Computed values

SiH₃ adsorbed on Si-precovered Mo(110) with 10.7 Si atoms per nm², surface cell area 1.12 nm² / r2SCAN+rVV10//rev-vdW-DF2 (remark: the same calculation in rev-vdW-DF2 missed its lab check on clean surfaces) / E_form using SiH₄ gas and H₂ gas as references: -0.90 eV / change in adsorption energy relative to the clean surface (positive = weaker binding): 1.46 eV
CH₃CH₂CH(ads) on Ir(211) / RPBE//rev-vdW-DF2 (remark: the same calculation in rev-vdW-DF2 missed its lab check) / E_form using CH₄ gas and H₂ gas as references: 2.03 eV
C2 adsorbed on O-precovered Rh(111) with 7.9 O atoms per nm², surface cell area 1.01 nm² / r2SCAN+rVV10//rev-vdW-DF2 (remark: the same calculation in rev-vdW-DF2 missed its lab check on clean surfaces; the layer rearranges into a higher form than its reference, and a lower one may exist; the search may have missed a lower arrangement of the layer; the slab's lower magnetic state isn't used) / E_form using CH₄ gas and H₂ gas as references: 5.53 eV / change in adsorption energy relative to the clean surface (positive = weaker binding): 1.83 eV
O_i in a melt-quenched a-InGaZnO₄ model, dT/dt = -3 K/ps during the quench, at a site where it rests at charge 0 as a peroxide ion, with O bonded to Ga at 1.98 Å, In at 2.13 Å, and O bonded to Zn at 2.01 Å, In at 2.23 Å, Fermi level at the conduction band minimum, against ½O2 / HSE06 (remark: a learned potential made the glass; not checked against measurements, and a related check on crystals missed; one site in one model) / energy of formation for charge state 0: 1.31 eV / energy of formation for charge state -2: -0.62 eV
CH₂CH adsorbate on the Hf/N-terminated HfN(100) facet / rev-vdW-DF2 (remark: this method missed its lab check; the program warned about an electronic state) / E_form using CH₄ gas and H₂ gas as references: 2.00 eV
Ru(PhEt) adsorbed on Ru(10-15), PhEt: ethylbenzene / rev-vdW-DF2 (remark: this method missed its lab check) / formation energy relative to Ru(s), CH₄(g) and H₂(g): 4.98 eV
CNH₂ adsorbate on the Al/Ni-terminated NiAl(110) facet / r2SCAN+rVV10//rev-vdW-DF2 (remark: the same calculation in rev-vdW-DF2 missed its lab check) / formation energy E_f with respect to gaseous CH₄, NH₃ and H₂: 1.99 eV
nitrogen substituting for oxygen in amorphous gallium zinc oxide with Ga:Zn = 1:2, fourfold oxygen site, Zn–O bonds of 1.96, 1.97, 1.99 and 2.00 Å before substitution, εF at the CBM, ½N₂ and ½O₂ as references / HSE06 (relaxed in HSE06) (remark: a learned potential made the glass; not checked against measurements, and a related check on crystals missed; one site in one model) / energy of formation for charge state +1: 6.76 eV / energy of formation for charge state 0: 4.75 eV / energy of formation for charge state -1: 3.74 eV
nitrogen substituting for oxygen in amorphous indium zinc oxide with In:Zn = 1:2, former O site (originally 3 × Zn at 1.92/1.99/2.08 Å, 1 × In at 2.10 Å), EF at CB edge, vs. 1/2 N₂ and 1/2 O₂ / HISS (remark: a learned potential made the glass; not checked against measurements, and a related check on crystals missed; a single hole may be bound too weakly; one site in one model) / energy of formation for charge state 0: 5.09 eV
Ru(acac) adsorbed on Ru/Si-terminated CsCl-type RuSi(110), acac: acetylacetonate / RPBE//rev-vdW-DF2 (remark: the same calculation in rev-vdW-DF2 missed its lab check) / E_form using solid Ru and CH₄, H₂O and H₂ gases as references: 6.97 eV